- Ca3Pa2MgAs6 (space group C2/m): r2SCAN+rVV10 formation energy per atom -1.28 eV/atom
- Ba2SrI6 (space group P-62m): r2SCAN+rVV10 formation energy per atom -2.05 eV/atom
- RaSnO3 (space group Pm-3m): r2SCAN bulk modulus B0 152 GPa
- CsPbBr₂Cl (space group Cmcm): r2SCAN+rVV10 electron effective mass along [100] 0.33 mₑ, me* along c 1.6 mₑ, electron effective mass along [010] 2.0 mₑ